Compound & Space group & Theory & Electron density of states mass [m_e] & Effective density of conduction states at 300 K [per cm³] & Distance to the next conduction band of its spin [eV] & Distance to the conduction bottom of the other spin [eV] & Hole mass [m_e] & Hole density of states mass [m_e] \\
\hline
Ni3Mn3Te2O16 & Cm, no. 8 & r²SCAN+U & 4.5 & 2.4e+20 & 0.21 & 1.43 & 3.9 & 4.8 \\